Simulation summary

Within r²SCAN, Sr$_{3}$LaMg$_{4}$ (space group P4/mmm, #123) is found to have a shear modulus of 14 GPa and a Young modulus of 35 GPa.
Within RPBE, the (001) surface of In$_{3}$Sn (space group C2/m, #12) (remark: relaxed again to a volume 9% larger than its try's) is found to have an E$_{ad}$ of H using RPBE of 0.85 eV, an E$_{ads}$ of OH (RPBE) of 0.40 eV and a relative adsorption energy E$_{ad}$(H) − E$_{ad}$(OH) at the RPBE level of 0.45 eV.
A neutral Mn vacancy in Mn2GaSbO6 (space group R3) was studied in r2SCAN+U, where its total magnetic moment difference (cell with one vacancy minus perfect cell) equals 3 μ_B.
Y$_{3}$BiTe$_{2}$ (space group Immm, #71) was studied in r²SCAN, where its shear modulus equals 31 GPa and its Young modulus equals 81 GPa.
Within r²SCAN, the (10-10) surface of four-layer hexagonal barium ruthenate is found to have a specific surface energy of 1.0 J/m^2.
The (131) surface of BaCuSn$_{3}$ (space group Cmmm, #65) was studied in r²SCAN (remark: on (131), N next to Ba, H to Ba and Sn), where its energy barrier for NH$_{3}$ dissociation from the molecularly adsorbed state (r²SCAN) equals 1.31 eV, its r2SCAN activation energy for NH$_{3}$ dissociation from the gas phase equals 0.67 eV and its transition-state (TS) energy for NH$_{3}$ splitting at the r2SCAN level equals 0.669 eV.
Zn$_{2}$Al$_{2}$O$_{5}$ (space group R3m, #160) was studied in HSE06 with spin-orbit coupling where it matters, over all directions, where its electron band mass equals 0.35 m0.
Within r²SCAN, Y$_{3}$U$_{2}$O$_{10}$ (space group C2/m, #12) is found to have an enthalpy of formation of -3.8 eV atom⁻¹.